ferroelectric LiNbO3, Sr replacing Nb (Sr(Nb)) by HSE => distance from the Sr atom to its nearest neighbour, O (charge -3) 2.28 Å, displacement of the Sr atom from the lattice site (charge -3) 0.08 Å